Computed values

crystal  symmetry  system  theory  strain energy [meV per atom]  shear stress τ [GPa]
CdPbBr₂I₂  C2/m, monoclinic  [010]–[001] shear strain: +1.12%  DFT-LDA  0.163  0.139